Calculated properties

crystal	space group	theory	shear modulus μ [GPa]	elastic modulus [GPa]	measured
F$_{12}$GaMn$_{2}$Na$_{5}$	P$\bar{1}$	r2SCAN+U	27	68	-
guyanaite (chromium(III) oxyhydroxide)	Pmn2$_{1}$	r2SCAN+U	115	286	-
Ge$_{3}$Mg$_{2}$O$_{8}$	P6$_{3}$mc	r2SCAN meta-GGA	79	204	-
Fe$_{2}$MnO$_{5}$	Cc	r2SCAN+U	95	246	-
Cu$_{2}$Se (dicopper selenide)	P4$_{3}$2$_{1}$2	r2SCAN+rVV10	31	83	-
GaSe$_{3}$Y$_{4}$	I4/mmm	r2SCAN meta-GGA	48	118	-
TlSbS$_{2}$ (thallium antimony disulfide)	P$\bar{1}$	r2SCAN meta-GGA	7	18	-
CaGa$_{2}$N$_{2}$	P$\bar{6}$m2	r2SCAN meta-GGA	96	232	-
AlAsMgSe	Pmn2$_{1}$	r2SCAN+rVV10	27	71	-
BaW6Br3Cl11	R3	r2SCAN meta-GGA	4	10	-
Bi$_{3}$NaSn	P2$_{1}$/m	r2SCAN meta-GGA	9	24	-
Sc2B2Se	R-3m	r2SCAN meta-GGA	112	264	-
CuF$_{6}$Ge	P$\bar{1}$	r2SCAN+U	20	51	-
alpha-zirconium	P6$_{3}$/mmc	r2SCAN+D4	41	108	shear modulus 35 GPa (hcp), Young's modulus 95 GPa (298 K, commercial purity)
BeCl$_{20}$Li$_{18}$	P$\bar{4}$2m	r2SCAN meta-GGA	9	25	-
GaLu$_{3}$O$_{9}$SiSr	P2$_{1}$/c	r2SCAN meta-GGA	68.8	176	-